Calculated properties

When the CoCp(CO)2/SiH3CH3 thermal ALD process for CoSi on Co/Si-terminated CoSi(100) (doses: 10 Pa for 2 s then 100 Pa for 10 s, with 5 s purges) is calculated with a mean-field microkinetic model on optB88-vdW//rev-vdW-DF2 (worse than guessing on published processes) (remark: this model missed its lab check; growth from the precursor alone may be false; the model has no sink for the precursor's carbon, so any that stays limits growth; no growth of CoSi, with solid C favoured; that may be false, as this functional puts deposition too far uphill; not yet steady), the net Co growth per cycle (300 °C) is 0.00 atoms/nm² and the net Si growth per cycle (300 °C) is 0.0062 atoms/nm². When ABC-type thermal ALD of CoSi2 (A = Co(acac)2, B = Si2Cl6, C = H2) on CoSi2(111) with Si termination (doses: 10 Pa for 2 s then 100 Pa for 10 s then 100 Pa for 10 s, with 5 s purges, acac: acetylacetonate) is calculated with a mean-field microkinetic model on optB88-vdW//rev-vdW-DF2 (worse than guessing on published processes) (remark: this model missed its lab check; growth from the precursor alone may be false; the model has no sink for the precursor's carbon, so any that stays limits growth; saturation is unsure, as dense layers rebuild the surface; no growth of CoSi2, with solid SiO2 favoured; that may be false, as this functional puts deposition too far uphill), the net Co growth per cycle (100 °C) is 0.00 atoms/nm², the net Si growth per cycle (100 °C) is 0.00 atoms/nm², the net Co growth per cycle (200 °C) is 0.00 atoms/nm², the net Si growth per cycle (200 °C) is 0.00 atoms/nm², the net Co growth per cycle (400 °C) is 0.076 atoms/nm² and the net Si growth per cycle (400 °C) is 0.077 atoms/nm².